DFT results

r²SCAN+rVV10 predicts that ZnSrOTe [No. 36] has a hole mass (harmonic mean over directions) of 0.371 m_e.
HSE predicts that K<sub>3</sub>Cs<sub>3</sub>Te<sub>2</sub>SSe<sub>3</sub> [No. 146] has a hole mass (harmonic mean over directions) of 2.582 m_e and an energy of mixing from CsKTeSe and CsKSSe in the P3m1 structure of 5.028 meV/atom.
GGA-PBEsol predicts that a neutral Si<sub>P</sub> center in Cu<sub>4</sub>Ca<sub>2</sub>Si<sub>3</sub>P [No. 99] (cell size N<sub>atoms</sub> = 40) has a density of states within about 0.4 eV of the Fermi level of 0.279 states/eV per atom.
HSE03 predicts that a neutral V<sub>Mn</sub> center in a sheet of MnSbTe (cell size N<sub>atoms</sub> = 36) has a net spin moment of the cell of 34.82 μB and a largest spin moment on one atom of 3.726 μB.
LDA gives a nanosheet of tungsten rhenium selenide (WReSe<sub>4</sub>) [No. 59] (3 ML) a work function of 4.4 eV.
GGA-PBEsol predicts that a neutral Li interstitial in LiSnS2 [R-3m] (28-atom cell, from the pure elements) has a defect formation energy of -0.9 eV.
PET-OMAD-S+D3(BJ) (machine-learned potential) predicts that the (010) face of yttrium tantalum iridium antimonide (YTaIr<sub>2</sub>Sb<sub>2</sub>) [No. 31] (slab thickness = 9.0 Å) has a surface energy of 1.9 J/m².
GGA-PBEsol predicts that a Co<sub>Mn</sub> center in zinc-blende manganese mononitride [No. 216] (on 1 of 16 sublattice sites) (remark: doubtful: the average over energy may be far from the value at the Fermi level itself, and can even change the other way) has a density of states within about 0.4 eV of the Fermi level of 0.900 states/eV per atom.
r²SCAN+D3(BJ) gives the (010) face of indium gallium arsenide (InGa<sub>4</sub>As<sub>5</sub>) [No. 8] (slab thickness = 4.1 Å) an ionization potential of 5.4 eV.
TM predicts that a BPSe<sub>4</sub>(100) slab [No. 82] (slab thickness = 11.2 Å) has a calculated smallest direct gap of 1.355 eV.
SOGGA predicts that Cu substituting for Fe in Sc3Fe2Co7 [R-3m] (1 in 6) has a density of states within about 0.4 eV of the Fermi level of 1.170 states/eV per atom, a spin polarisation near the Fermi level of -42.81 %, a net spin moment of the cell of 32.85 μB and a largest spin moment on one atom of 2.287 μB.
v2-sregTM gives the (111) face of Mn-Ir compound Mn<sub>3</sub>Ir [No. 221] (slab thickness = 4.1 Å) (remark: doubtful: the cells may be in different spin or electronic states, so their differences needn't come from the stated change) a largest spin moment on one atom of 0.005 μB.
rMS-RPBEl predicts that the (110) face of palladium zinc oxide (Pd<sub>3</sub>Zn<sub>2</sub>O<sub>8</sub>) [No. 12] (slab thickness = 10.0 Å) (remark: doubtful: it includes the strain energy of another functional's geometry) has a surface energy of 1.0 J/m².
r²SCAN predicts that the (0001) face of manganese platinum antimonide (MnPt<sub>3</sub>Sb<sub>8</sub>) [No. 148] (slab thickness = 11.1 Å) (remark: not the ground state; doubtful: it includes the strain energy of another functional's geometry) has a surface energy of 1.0 J/m².
HSE predicts that the Ti-Co-Au compound Ti<sub>3</sub>Co<sub>2</sub>Au<sub>3</sub> [No. 189] has a density of states within about 0.2 eV of the Fermi level of 0.509 states/eV per atom.
SevenNet-l3i5 (machine-learned potential) predicts that the (010) face of Ta-Nb-W compound TaNbW<sub>6</sub> [No. 44] (slab thickness = 6.7 Å) has a surface energy of 3.0 J/m².
GGA-PBEsol predicts that a neutral Ba vacancy (site 2 of 2) in Ba3ScBi2O9 [P-3m1] (30-atom cell, from the pure elements) has a defect formation energy of 7.3 eV.
r²SCAN gives a neutral V<sub>Y</sub> center (next to 3 As, 1 Ge and 2 S) in Y<sub>8</sub>GeAs<sub>4</sub>S<sub>3</sub> [No. 166] (cell size N<sub>atoms</sub> = 32) a density of states within about 0.4 eV of the Fermi level of 0.206 states/eV per atom.
r²SCAN predicts that Hf<sub>3</sub>Ti<sub>2</sub>C<sub>3</sub>N<sub>2</sub> [No. 160] has a lattice constant a of 3.176 Å and a lattice constant c of 38.77 Å.
r²SCAN gives the (10-10) face of yttrium rhodium gallium silicide (Y<sub>3</sub>RhGa<sub>3</sub>Si<sub>2</sub>) [No. 189] (slab thickness = 11.8 Å) a surface energy of 1.2 J/m².
r²SCAN predicts that samarium thallium selenide (SmTlSe<sub>2</sub>) [No. 166] has a net moment of 1.3 μB per atom.
r²SCAN predicts that an Al<sub>Co</sub> center in melilite-type CoCa<sub>2</sub>Si<sub>2</sub>O<sub>7</sub> (on 1 of 4 sublattice sites) has a net spin moment of the cell of 8 μB and a largest spin moment on one atom of 2.473 μB.
BEEF-vdW gives Sn substituting for Ta in CuAl2-type Ta2Ni [I4/mcm] (1 in 16) (remark: doubtful: it includes the strain energy of another functional's geometry) a substitution energy of 0.5 eV.
HSE predicts that the (110) face of Fe-Pt-Pd compound FePt<sub>4</sub>Pd [No. 123] (slab thickness = 7.7 Å) has a work function of 5.2 eV.
PET-MAD-S 1.6 (machine-learned potential) gives an AgPSe(100) slab [No. 62] (slab thickness = 6.1 Å) a surface energy of 0.2 J/m².
r²SCAN predicts that tungsten molybdenum carbide (W<sub>5</sub>Mo<sub>2</sub>C<sub>7</sub>) [No. 187] has an energy of formation of -0.2 eV per atom.
GGA-PBEsol gives a (110) film of Ti2MoMn3 (about 8 Å thick, with Fe for the outermost Mn) a density of states within about 0.2 eV of the Fermi level of 1.003 states/eV per atom, a spin polarisation near the Fermi level of -24.92 % and a largest spin moment on one atom of 0.820 μB.
rVV10 predicts that the (0001) face of gold antimonide (Au<sub>2</sub>Sb) [No. 194] (slab thickness = 4.3 Å) (remark: doubtful: it includes the strain energy of another functional's geometry) has a surface energy of 1.2 J/m².
r²SCAN gives the (110) surface of Zr4N [Cmce] (5.6 Å film) a mean distance to the nearest neighbour of 2.172 Å, a distance between the film's outermost nuclei of 3.626 Å and a shortest distance between two atoms of 2.088 Å.
r²SCAN gives Pd6CuGa5 [P2/m] an energy of formation of -0.5 eV per atom.
optB88-vdW gives W<sub>2</sub>Si<sub>3</sub>Ge [No. 38] (remark: doubtful: it includes the strain energy of another functional's geometry) an energy of formation of 0.0 eV per atom.
HSE gives the (110) surface of Sr3CaZn2 [P4/mmm] (10.9 Å film) a calculated band gap of 0.0 eV.